Calculated properties

| formula | symmetry | method | result | experiment |
|---|---|---|---|---|
| CoTiO3 | R-3 | r2SCAN+D4 | theoretical electronic band gap 1.31 eV | band gap 2.28 eV |
| LiCa3OsO6 | R-3c | optB88-vdW | compressional wave velocity vp 6.01 km/s; transverse sound velocity 3.36 km/s; θ_Debye 483 K | - |